| compound | space group | functional | reflectance (450 nm) [%] | reflectance (550 nm) [%] | reflectance (633 nm) [%] | reflectance (650 nm) [%] |
|---|---|---|---|---|---|---|
| C2 Sb2 Ti3 V1 | P3m1 | r2SCAN meta-GGA | 38 | 50 | 57 | 58 |
| Ta1 Zn8 | I4/mmm | r2SCAN meta-GGA | 60 | 59 | 59 | 60 |